Simulation summary

We ran r2SCAN on an O atom (bonded to 3 In and 1 Ga; 2.35 Å from the defect) at an O vacancy (charge +2; the missing O was bonded to 1 In and 2 Ga; nearest metals Ga at 1.9 Å, Ga at 2.2 Å, In at 2.7 Å, Ga at 3.2 Å and Zn at 3.5 Å) in amorphous InGaZnO4 of low density (5.24 g/cm³) (remark: such values missed their lab check; a learned potential made the glass) and found that its quadrupole coupling C_Q of ¹⁷O is 3.38 MHz and its field-gradient asymmetry η is 0.51.